We ran r2SCAN+rVV10 on Ruddlesden-Popper Ba3Hf2O7 ((001) film at -2% biaxial strain, space group Ccce) (remark: not checked against measurements; its symmetry isn't settled) and found that its mean bond length of Ba is 2.865 Å, its shortest bond of Ba is 2.669 Å, its effective coordination number of Ba is 9.9, its largest displacement of Ba from its ideal site is 0.07 Å, its mean bond length of Hf is 2.060 Å and its shortest bond of Hf is 2.039 Å.